When an isolated [111] wire in vacuum, 0.64 nm in diameter, of AlCo (space group Pm-3m, cubic) (14-atom Al7Co7 repeat unit, axial transport at 300 K) is calculated with r2SCAN on rescaled PBEsol geometries (remark: not checked against measurements; very sensitive to the Fermi level), the ballistic conductance is 1.87 G₀, the ballistic conductance per unit cross-sectional area is 0.449 ×10¹⁵ S/m², the bulk-normalized ballistic conductance per area is 1.18, the σ/σ_bulk in the constant relaxation time approximation with τ = τ_bulk is 1.15 and the percentage of ballistic conductance carried by majority-spin electrons is 100 %.

When an isolated [2-1-10] wire in vacuum, 0.6 nm in diameter, of WC (space group P-6m2, hexagonal) (8-atom W4C4 repeat unit, axial transport at 300 K) is calculated with PBEsol + non-self-consistent spin-orbit coupling on rescaled r2SCAN geometries (remark: not checked against measurements), the ballistic conductance is 3.51 G₀, the ballistic conductance per unit cross-sectional area is 0.957 ×10¹⁵ S/m², the bulk-normalized ballistic conductance per area is 3.21 and the σ/σ_bulk in the constant relaxation time approximation with τ = τ_bulk is 3.66.

We ran DFT (r2SCAN) on an isolated [100] wire in vacuum, 0.91 nm in diameter, of AlNi (space group Pm-3m, cubic) (16-atom Al8Ni8 repeat unit, axial transport at 300 K) (remark: not checked against measurements; magnetic here, unlike the bulk, perhaps spuriously; functionals differ widely on its moments) and found that its ballistic conductance is 8.98 G₀, its ballistic conductance per unit cross-sectional area is 1.06 ×10¹⁵ S/m², its bulk-normalized ballistic conductance per area is 1.08, its σ/σ_bulk in the constant relaxation time approximation with τ = τ_bulk is 0.726 and its percentage of ballistic conductance from the spin channel that dominates transport is 50 %.

When an isolated [110] wire in vacuum, 0.95 nm in diameter, of WSi2 (space group I4/mmm, tetragonal) (24-atom W8Si16 repeat unit, axial transport at 300 K) is calculated with RPBE on rescaled r2SCAN geometries (remark: not checked against measurements; partly reconstructed from the ideal cut), the ballistic conductance for a Fermi level shift of -0.2 eV is 2.89 G₀, the ballistic conductance for a Fermi level shift of -0.1 eV is 2.66 G₀, the ballistic conductance for a Fermi level shift of +0.1 eV is 2.69 G₀ and the ballistic conductance for a Fermi level shift of +0.2 eV is 2.24 G₀.

We ran RPBE on rescaled r2SCAN geometries on an isolated [010] wire in vacuum, 0.81 nm in diameter, of TiSi2 (space group Fddd, orthorhombic) (crystal axes a, b, c in increasing length, each repeating unit containing 30 atoms as Ti10Si20, conduction along the wire length at 300 K) (remark: not checked against measurements; partly reconstructed from the ideal cut; functionals differ widely on its moments; very sensitive to the Fermi level) and found that its ballistic conductance is 1.54 G₀, its ballistic conductance per unit cross-sectional area is 0.229 ×10¹⁵ S/m², its bulk-normalized ballistic conductance per area is 0.391, its σ/σ_bulk in the constant relaxation time approximation with τ = τ_bulk is 0.132 and its percentage of ballistic conductance carried by majority-spin electrons is 53 %.

We ran RPBE on rescaled r2SCAN geometries on an isolated [100] wire in vacuum, 0.57 nm in diameter, of Ag (space group Fm-3m, cubic) (temperature 300 K, axial current flow, 6 atoms in the 1D unit cell) (remark: not checked against measurements; very sensitive to the Fermi level) and found that its ballistic conductance for a Fermi level shift of -0.2 eV is 1.41 G₀, its ballistic conductance for a Fermi level shift of -0.1 eV is 1.08 G₀, its ballistic conductance for a Fermi level shift of +0.1 eV is 2.97 G₀ and its ballistic conductance for a Fermi level shift of +0.2 eV is 3.00 G₀.

When an isolated [10-10] wire in vacuum, 0.92 nm in diameter, of MoP (space group P-6m2, hexagonal) (26-atom Mo13P13 repeat unit, axial transport at 300 K) is calculated with DFT (r2SCAN) (remark: not checked against measurements; magnetic here, unlike the bulk, perhaps spuriously; functionals differ widely on its moments; very sensitive to the Fermi level), the ballistic conductance for a Fermi level shift of -0.2 eV is 2.87 G₀, the ballistic conductance for a Fermi level shift of -0.1 eV is 2.17 G₀, the ballistic conductance for a Fermi level shift of +0.1 eV is 2.24 G₀ and the ballistic conductance for a Fermi level shift of +0.2 eV is 3.11 G₀.

We ran PBEsol on rescaled r2SCAN geometries on an isolated [110] wire in vacuum, 1.28 nm in diameter, of TaAs (space group I41md, tetragonal) (36-atom Ta18As18 repeat unit, axial transport at 300 K) (remark: not checked against measurements; partly reconstructed from the ideal cut; the k-mesh may miscount a channel) and found that its ballistic conductance for a Fermi level shift of -0.2 eV is 4.75 G₀, its ballistic conductance for a Fermi level shift of -0.1 eV is 4.44 G₀, its ballistic conductance for a Fermi level shift of +0.1 eV is 4.26 G₀ and its ballistic conductance for a Fermi level shift of +0.2 eV is 3.55 G₀.